Simulation summary

| compound | case | method | remark | result |
|---|---|---|---|---|
| amorphous Ga-Zn oxide (Ga:Zn = 1:1) | Ga atom (bonded to 5 O; 3.72 Å from the defect) at interstitial H (charge +1; as a hydroxyl; nearest metals Ga at 2.4 Å, Ga at 2.4 Å, Ga at 2.9 Å, Ga at 3.1 Å and Ga at 3.7 Å) | HSE06 on r2SCAN geometries | such values missed their lab check; a learned potential made the glass | nuclear quadrupole coupling constant C_Q of ⁷¹Ga -10.1 MHz |
| Cl on As's site in free-standing monolayer arsenene (buckled honeycomb) | - | r2SCAN+rVV10 | the same atoms are lower as another defect; such values missed their lab check | (0/−) level relative to the valence band maximum 1.60 eV; (0/−) level's depth below the conduction band minimum 0.31 eV; (0/-1) charge transition level relative to the vacuum level -4.06 eV |
| gaseous PtCl2(CO)2 | name: dicarbonyldichloroplatinum | PBE0-D3(BJ)//ωB97X-D3(BJ) | not checked against measurements | IE_v 10.03 eV; adiabatic IE 9.65 eV; EA_v 1.21 eV; adiabatic electron affinity (AEA) 1.89 eV; vertical detachment energy of the anion 3.00 eV |
| hydroxylated anatase TiO₂(001) surface (4.7 terminal OH/nm²) | surface Ti atom (bonded to 5 O, and to O of the adsorbate; 1.5 Å below the adsorbate-free surface's top heavy atom) beside the adsorbed product of the step O-H* + MoO2Cl2 → O-MoO2Cl* + HCl, at a coverage of 0.78/nm² | PBEsol ΔSCF on r2SCAN+rVV10 geometries | its lab check passed, but had no case like this; the real surface's full reconstruction is left out; the product may have lower forms; less sure for a transition metal in a compound | Ti 2p3/2 binding energy shift relative to the substrate peak -0.12 eV |
| ZnO | gallium atom occupying a zinc lattice site (GaZn), most stable configuration of each charge state | DD-r2SCAN | not checked against measurements | lowest principal elastic dipole moment at charge +1 and E_F = E_v (positive sign: defect expands the lattice) 0.2 eV; intermediate principal value of the elastic dipole tensor (positive = expansive) for charge state +1, Fermi level at the VBM 1.2 eV; maximum eigenvalue of the elastic dipole tensor P_ij for q = +1 and E_F = E_VBM (positive = expansive) 1.2 eV |
| a-HfO₂ with OH coverage of 6.7 nm⁻² | C atom (bonded to H, C and N; one of 2 alike) of intact adsorbed 1,3-dimethylimidazol-2-ylidene, at a coverage of 0.84/nm² | HSE06 ΔSCF on r2SCAN+rVV10 geometries | its lab check passed, but had no case like this; one small patch, and a learned potential made the glass | C 1s XPS peak position on a binding-energy scale zeroed at the adsorbate-free surface's vacuum level and calibrated with one measured line 290.84 eV |
| Si | iron-aluminum pair (Feᵢ–Al(Si)), charge 0, spin 3/2, about Cs symmetry, nucleus: Fe with 9 Si at 2.45 to 2.80 Å and 1 Al at 2.46 Å, part of the defect and with the most spin | DD-PBE0 on HSE06 geometries | transition-metal guests' couplings missed their lab check; the orbital term is left out, and may be large | isotropic ⁵⁷Fe hyperfine coupling constant A_iso -13.0 MHz; anisotropic ⁵⁷Fe hyperfine coupling constant b (A∥ = a + 2b) 2.24 MHz |
| the (102)[010] symmetric tilt grain boundary in rutile SnO2 | - | r2SCAN | from thin grains and few k-points, so it can be tenths of an eV off | topmost occupied level with respect to the bulk VBM 0.04 eV; lowest unoccupied level relative to the bulk CBM -0.15 eV |